Computed values

When the CH(ads) layer on MoSi2(110) (tetragonal phase, Mo/Si-term.) (1.25 nm² cell) is calculated with optB88-vdW//rev-vdW-DF2 (remark: not checked against measurements; the surface itself rearranges), the mean energy of formation per adsorbate from CH4(g) and H2(g) at 8.8 per nm² is 1.45 eV.

When a layer of CH3O adsorbed on the silicon-terminated (021) face of C49-TiSi2 (indexed with a < c < b) (1.36 nm² cell) is calculated with r²SCAN+rVV10//rev-vdW-DF2 (remark: not checked against measurements; the surface itself rearranges; at best metastable in rev-vdW-DF2; may be far too high, as forms that rebuild the surface were set aside), the E_f/adsorbate (mean) at 11.1 per nm², gas references CH4, H2O and H2 is 0.30 eV and the E_f/adsorbate (mean) at 13.3 per nm², gas references CH4, H2O and H2 is 0.81 eV.

We ran RPBE//rev-vdW-DF2 on N adatom layer on the (10-15) face of ruthenium (1.35 nm² cell) (remark: the surface itself rearranges) and found that its integral formation energy per adsorbate at 14.8 nm⁻², referred to gaseous N2 is 0.31 eV, its integral formation energy per adsorbate at 18.5 nm⁻², referred to gaseous N2 is 0.60 eV and its integral formation energy per adsorbate at 19.2 nm⁻², referred to gaseous N2 is 0.67 eV.

When surface-bound SiCl on the (111) facet of molybdenum (1.2 nm² cell) is calculated with rev-vdW-DF2 (remark: at best metastable in rev-vdW-DF2), the E_f/adsorbate (mean) at 9.2 per nm², gas references SiH4, HCl and H2 is -2.52 eV and the E_f/adsorbate (mean) at 11.6 per nm², gas references SiH4, HCl and H2 is -2.08 eV.